First-principles data

gas-phase ion-pair formation e⁻ + Sn(NMe2) → Sn⁻ + NMe2⁺ (rearranged) + e⁻ / CCSD(T)//ωB97X-D3(BJ) (remark: not checked against measurements) / Eth (thermochemical, 0 K): 7.08 eV
gas-phase dissociative electron attachment e⁻ + CoCp(C2Me2)(CO) → CoCp(CO)⁻ + MeC≡CMe, C2Me2: 2-butyne / PBE0-D3(BJ)//ωB97X-D3(BJ) (remark: not checked against measurements; the double hybrid and the other functionals disagree) / Eth (thermochemical, 0 K): -0.01 eV
gas-phase dissociative electron attachment e⁻ + GeCl3(NMe2) → GeCl3⁻ + NMe2 / CCSD(T)//ωB97X-D3(BJ) (remark: not checked against measurements) / Eth (thermochemical, 0 K): -0.59 eV
gas-phase dissociative ionization e⁻ + GeH(NMe2)2 → GeH(NMe2) + NMe2⁺ (rearranged) + 2 e⁻ / B2GP-PLYP-D3(BJ)//ωB97X-D3(BJ) (remark: not checked against measurements) / Eth (thermochemical, 0 K): 7.03 eV